## GeSe with an amorphous structure, reaction Ge-Ge + HF → Ge-F + H-Ge of one molecule with one Ge-Ge bond, molecule next to the bond, unreacted, typical Ge–Ge bond of 2.53 Å (attacked Ge: 2 Se, 2 Ge, leaving Ge: 2 Se, 2 Ge at 95°, 108°, 139° to the bond)
r²SCAN+rVV10 results
remark: a learned potential made the glass
distance from the attacked Ge to the leaving Ge: 2.52 Å
distance from the attacked Ge to the molecule's F: 2.65 Å
distance from the molecule's F to the transferred H: 0.97 Å
distance from the leaving Ge to the transferred H: 3.69 Å